Calculated properties

r2SCAN predicts that Y2Cu2In (P4/mbm, #127) (geometry optimized at the r²SCAN level) has a (ρ₀λ)_a, constant mean free path of 17.0 ×10⁻¹⁶ Ω m², a ρλ along the c axis at constant λ of 9.18 ×10⁻¹⁶ Ω m² and a product of bulk resistivity and electron mean free path ρ_0λ (constant λ, conductivity averaged over directions) of 13.3 ×10⁻¹⁶ Ω m².